Calculated properties

Q: What does HSE06 hybrid DFT give for V_Si near the interface of SiO2 on the polar faces of 4H-SiC (6.4 Å deep in 4H-SiC from interface 2, SiO2 on the (000-1) C face, 4-fold C-coordinated site) (remark: one site in one model; the defect moves or rebonds away from this site; this method missed its lab check)?
A: The vertical transition level for charge +2 to +1 above the VBM of 4H-SiC is 1.65 eV, the Franck-Condon shift in the final state of the +2 → +1 charge transition is 0.36 eV, the vertical transition level for charge +1 to +2 above the VBM of 4H-SiC is 0.91 eV, the Franck-Condon shift in the final state of the +1 → +2 charge transition is 0.38 eV and the 1D configuration coordinate offset ΔQ, charge states +2/+1 is 0.7 amu^½ Å.